Computed values

crystal, system, functional, remark, QTAIM charge of the attacked Zr center [e], partial charge (Bader) on the leaving O [e], Bader charge of the sulfur from the molecule [e], AIM charge on the hydrogen atom being transferred [e]
amorphous ZrO2, "reaction Zr-O + H2S → Zr-SH + H-O of one molecule with one Zr-O bond, at one 2.23 Å bond picked for a low transition state, with the attacked Zr bonded to 6 O, and the leaving O to 4 Zr at angles of 96°, 100° and 121° to the bond, at the transition state", r2SCAN+rVV10, a learned potential made the glass; other bonds change too; the attacked bond doesn't fully break, 2.60, -1.33, -0.40, 0.28